Calculated properties

At the r2SCAN shifted to the HSE06 gap level, RhK2O2F in P-3m1 shows an ordinary refractive index at 589 nm of 2.21 and a nc(589 nm) of 1.87.
According to r2SCAN+rVV10 shifted to the HSE06 gap, MgBr2 in P-3m1 has an ordinary refractive index at 589 nm of 1.88 and a nc(589 nm) of 1.86.
At the r2SCAN+rVV10 shifted to the HSE06 gap level, Ni3Fr2S4 in Fmmm shows a RI at 589 nm (along a) of 2.66, a refractive index along the b axis at 589 nm of 2.65 and a nc(589 nm) of 2.44.
At the r2SCAN+rVV10 shifted to the HSE06 gap level, C18F16 in P-1 shows a refractive index n for 589 nm light polarised at 40° to the c axis of 1.58, a refractive index at 589 nm in a direction 35° from the a axis of 1.71 and a n(589 nm) at 43° from the b axis of 1.93.
According to r2SCAN+U shifted to the HSE06 gap, Ca3Cr3(PO4)4 in P-1 has a n(589 nm) at 57° from the b axis of 1.67, a refractive index n for 589 nm light polarised at 23° to the c axis of 1.68 and a refractive index at 589 nm in a direction 18° from the a axis of 1.68.
According to r2SCAN+rVV10 shifted to the HSE06 gap, Er2NdTl3S6 in C2/m has a RI at 589 nm (along a) of 2.75, a refractive index along the b axis at 589 nm of 2.75 and a refractive index along c* at a wavelength of 589 nm of 2.84.
At the r2SCAN shifted to the HSE06 gap level, TiSn3O8 in Immm shows a RI at 589 nm (along a) of 2.18, a refractive index along the b axis at 589 nm of 2.07 and a nc(589 nm) of 2.04.
According to r2SCAN+rVV10 shifted to the HSE06 gap, C13H17ClN2O3S in P-1 has a refractive index at 589 nm in a direction 29° from the a axis of 1.60, a refractive index n for 589 nm light polarised at 23° to the c axis of 1.95 and a n(589 nm) at 19° from the b axis of 2.05.